Calculated properties

hafnia in P2<sub>1</sub>/c, mode I cleavage on (010), isostructural with baddeleyite, a < b < c, beta = 100 deg, cleavage plane between adjacent O layers 0.08 Å apart in the bulk; r²SCAN; cleavage stress σ at an opening of 0.15 Å (unrelaxed) 25.5 GPa; cleavage stress σ at an opening of 0.3 Å (unrelaxed) 39.9 GPa; cleavage stress σ at an opening of 0.45 Å (unrelaxed) 46.1 GPa; cleavage stress σ at an opening of 0.55 Å (unrelaxed) 47.0 GPa; cleavage stress σ at an opening of 0.6 Å (unrelaxed) 46.8 GPa; cleavage stress σ at an opening of 0.8 Å (unrelaxed) 42.6 GPa
TiO2 in P42/mnm, cleavage on the (110) plane, rutile-type structure, cut between atomic planes 0.71 Å apart, with O outermost on both sides; r²SCAN; cleavage stress σ at an opening of 1.4 Å (unrelaxed) 9.67 GPa; cleavage stress σ at an opening of 1.9 Å (unrelaxed) 4.76 GPa; cleavage stress σ at an opening of 2.6 Å (unrelaxed) 1.84 GPa; cleavage stress σ at an opening of 3.6 Å (unrelaxed) 0.47 GPa